{"compound": "Ti2ZrMoC4", "space_group": "R3m, rhombohedral", "system": "scandium substitutional on zirconium, 1/4 substitution", "method": "OFR2", "substitution energy [eV]": 0.16}
{"compound": "TiV2Pt9", "space_group": "P4/mmm", "system": "Zr substituting for V, 1 in 8", "method": "GGA-PBEsol", "substitution energy [eV]": -2.13}